When substitutional tellurium on the chlorine site in Ba₃SiCl₂ in Immm (on 1 of 10 sublattice sites) is calculated with BEEF-vdW (remark: doubtful: it includes the strain energy of another functional's geometry), the ΔE_sub is 1.00 eV.

We ran r²SCAN on the W₂B₃(100) surface in Imm2 (12.1-Å-thick slab) and found that its surface energy σ is 3.46 J m⁻².

We ran HISS on the RhSr₂(110) surface in Fm3̄m (10.2-Å-thick slab) (remark: doubtful: it includes the strain energy of another functional's geometry) and found that its surface energy σ is 0.53 J m⁻².

When substitutional selenium on the bromine site in KIBr₂ in R3̄m (on 1 of 14 sublattice sites) is calculated with r²SCAN (remark: doubtful: the run may have ended in a false, metastable or unconverged electronic or spin state), the calculated occupied-unoccupied gap is 0.000 eV.

When substitutional zinc on the gold site in Cu₂AuPt₉ in P4/mmm (on 1 of 4 sublattice sites) is calculated with r2SCAN+SOC, the mean density of states in a window of roughly ±0.4 eV centred on E_F is 0.835 states/eV per atom.

When neutral ruthenium on the hafnium site in Ru₆Hf₂C in Fm3̄m (36-atom supercell, referenced to the pure elements) is calculated with HSE (remark: doubtful: it includes the strain energy of another functional's geometry), the E_form is 2.63 eV.

We ran r²SCAN on the (100) surface of PtGaSi in P4/nmm (10.3 Å film) and found that its vacuum work function is 4.77 eV.

We ran optB88-vdW on substitutional indium on the germanium site (5-fold site) in Au₄MgBa₂Ge₃ in C222 (on 1 of 9 sublattice sites) (remark: doubtful: it includes the strain energy of another functional's geometry) and found that its ΔE_sub is -0.13 eV.

When OsHBr2Cl4 in C2/m is calculated with rev-vdW-DF2, the largest atomic spin magnetic moment is 1.817 Bohr magnetons and the ΔH_mix relative to OsHBr₆ (C2/m) and OsHCl₆ (C2/m) is 6.230 meV atom⁻¹.

When the In₃MgSr(100) surface in I4̄m2 (7.0-Å-thick slab) is calculated with HISS, the vacuum work function is 3.78 eV.

When the (11-20) surface of RbScTe2 in R-3m (10.6 Å film) is calculated with DFT-LDA, the CBM depth below vacuum is 3.40 eV.

When In substituting for Al in Al in I4/mmm (1 in 36) is calculated with TPSS, the mean density of states in a window of roughly ±0.4 eV centred on E_F is 0.379 states/eV per atom.

We ran r²SCAN on Li substituting for Si in Nb3Si2 in P4/mbm (6.25% Li) and found that its unit-cell parameter a is 6.740 Å, its unit-cell edge length c is 3.490 Å, its ⟨d_NN⟩ (dopant site, 9-fold coordination) is 2.650 Å and its volumetric strain based on volume per atom is -0.187 %.

When a neutral H vacancy in a sheet of YHBrI (36-atom cell, from the pure elements) is calculated with r2SCAN+rVV10, the E_form is 1.13 eV.

When the Ga₅CoIr₆(001) surface in Immm (12.7-Å-thick slab) is calculated with r²SCAN (remark: doubtful), the vacuum work function is 5.09 eV.

When a neutral Y-on-Tl antisite in AuCu3-type YTl3 in Pm-3m (32-atom cell, Tl-rich) is calculated with WC (remark: doubtful: it includes the strain energy of another functional's geometry), the E_form is 0.92 eV.